Simulation summary

Compound  Symmetry  Theory  Result
orthorhombic GaLaRh2  Pmmn  r2SCAN  number of electrons in occupied 5d states per La atom 2.0; centre of gravity of the occupied La 5d states with respect to the Fermi energy -2.34 eV; number of electrons in occupied 4f states per La atom 0.2; centre of gravity of the occupied La 4f states with respect to the Fermi energy -1.68 eV; number of electrons in occupied 4d states per Rh atom 8.4; centre of gravity of the occupied Rh 4d states with respect to the Fermi energy -2.24 eV
LaPtSn  P-62m  r2SCAN  number of electrons in occupied 5s states per Sn atom 1.4; centre of gravity of the occupied Sn 5s states with respect to the Fermi energy -7.89 eV; number of electrons in occupied 5p states per Sn atom 2.7; centre of gravity of the occupied Sn 5p states with respect to the Fermi energy -3.12 eV
triclinic O14S2Te2Yb2Zn  P-1  r2SCAN  number of electrons in occupied 2p states per O atom 4.9; occupied O 2p band centre relative to the VBM -2.72 eV
tetragonal Au3InSn2  I4/mmm  r2SCAN  number of electrons in occupied 5d states per Au atom 9.6; centre of gravity of the occupied Au 5d states with respect to the Fermi energy -4.85 eV; number of electrons in occupied 5s states per In atom 1.5; centre of gravity of the occupied In 5s states with respect to the Fermi energy -5.11 eV; number of electrons in occupied 5p states per In atom 1.8; centre of gravity of the occupied In 5p states with respect to the Fermi energy -3.76 eV
monoclinic BiLa6Se3Sn2  C2/m  r²SCAN+rVV10  number of electrons in occupied 5p states per Sn atom 3.0; centre of gravity of the occupied Sn 5p states with respect to the Fermi energy -1.17 eV; number of electrons in occupied 6s states per Bi atom 1.5; centre of gravity of the occupied Bi 6s states with respect to the Fermi energy -10.63 eV; number of electrons in occupied 6p states per Bi atom 3.6; centre of gravity of the occupied Bi 6p states with respect to the Fermi energy -2.10 eV
tetragonal AgPd4Zn15  P4/mmm  r2SCAN  number of electrons in occupied 4d states per Pd atom 9.6; centre of gravity of the occupied Pd 4d states with respect to the Fermi energy -3.63 eV; number of electrons in occupied 4d states per Ag atom 9.8; centre of gravity of the occupied Ag 4d states with respect to the Fermi energy -5.76 eV; number of electrons in occupied 3d states per Zn atom 10; centre of gravity of the occupied Zn 3d states with respect to the Fermi energy -7.88 eV
orthorhombic AuLi2  Pnma  r2SCAN  number of electrons in occupied 5d states per Au atom 9.8; centre of gravity of the occupied Au 5d states with respect to the Fermi energy -4.62 eV
orthorhombic chromium(II) phosphide (Cr3P2)  Pnma  r2SCAN  number of electrons in occupied 3d states per Cr atom 5.1; centre of gravity of the occupied Cr 3d states with respect to the Fermi energy -2.32 eV; number of electrons in occupied 3p states per P atom 3.8; centre of gravity of the occupied P 3p states with respect to the Fermi energy -4.37 eV
HfZr2InC  P4/mmm  r2SCAN  number of electrons in occupied 5p states per In atom 2.5; centre of gravity of the occupied In 5p states with respect to the Fermi energy -2.61 eV; number of electrons in occupied 2p states per C atom 3.3; centre of gravity of the occupied C 2p states with respect to the Fermi energy -3.75 eV
triclinic K2O14Se2U3  P-1  r2SCAN  number of electrons in occupied 4p states per Se atom 2.1; occupied Se 4p band centre relative to the VBM -4.95 eV; number of electrons in occupied 2p states per O atom 4.6; occupied O 2p band centre relative to the VBM -2.48 eV
hexagonal Ga2La6Ru  P-62m  r2SCAN  number of electrons in occupied 5d states per La atom 2.2; centre of gravity of the occupied La 5d states with respect to the Fermi energy -1.36 eV; number of electrons in occupied 4f states per La atom 0.1; centre of gravity of the occupied La 4f states with respect to the Fermi energy -1.05 eV; number of electrons in occupied 4d states per Ru atom 7.3; centre of gravity of the occupied Ru 4d states with respect to the Fermi energy -1.98 eV
C14H17ClN2O3  P-1  r²SCAN+rVV10  number of electrons in occupied 2p states per N atom 3.1; occupied N 2p band centre relative to the VBM -5.59 eV; number of electrons in occupied 3p states per Cl atom 5.1; occupied Cl 3p band centre relative to the VBM -3.00 eV
6H-ZnS  P63mc  r2SCAN  number of electrons in occupied 3d states per Zn atom 10; occupied Zn 3d band centre relative to the VBM -6.13 eV; number of electrons in occupied 3p states per S atom 5.2; occupied S 3p band centre relative to the VBM -2.63 eV
La4BiNTe  Cmcm  r²SCAN+rVV10  number of electrons in occupied 5d states per La atom 2.0; centre of gravity of the occupied La 5d states with respect to the Fermi energy -2.11 eV; number of electrons in occupied 4f states per La atom 0.2; centre of gravity of the occupied La 4f states with respect to the Fermi energy -2.06 eV; number of electrons in occupied 6s states per Bi atom 1.6; centre of gravity of the occupied Bi 6s states with respect to the Fermi energy -10.94 eV
tetragonal Ga2In2Zn  P4/mbm  r2SCAN  number of electrons in occupied 3d states per Zn atom 9.9; centre of gravity of the occupied Zn 3d states with respect to the Fermi energy -7.67 eV; number of electrons in occupied 5s states per In atom 1.3; centre of gravity of the occupied In 5s states with respect to the Fermi energy -4.37 eV; number of electrons in occupied 5p states per In atom 1.7; centre of gravity of the occupied In 5p states with respect to the Fermi energy -3.91 eV
rhombohedral S3SeTe4Y8  R-3m  r²SCAN+rVV10  number of electrons in occupied 4d states per Y atom 2.2; number of electrons in occupied 5s states per Te atom 1.6; centre of gravity of the occupied Te 5s states with respect to the Fermi energy -12.62 eV; number of electrons in occupied 5p states per Te atom 4.6; centre of gravity of the occupied Te 5p states with respect to the Fermi energy -4.20 eV; number of electrons in occupied 4p states per Se atom 4.5